Computed values

Crystal  Space group  Method  Density of states within about 0.2 eV of the Fermi energy [states/eV per atom]
Cu6Al  R-3m  PBEsol  0.311